Simulation summary

Ir in Fm-3m, in shear on (001) along [110], other stresses relaxed
functional: DFT (r2SCAN)
remark: past the first instability in r2SCAN
strain along the plane normal under 10.5% shear: 1.6 %
strain along the plane normal under 14% shear: 2.7 %
strain along the plane normal under 17.5% shear: 4.2 %
strain along the plane normal under 21% shear: 6.0 %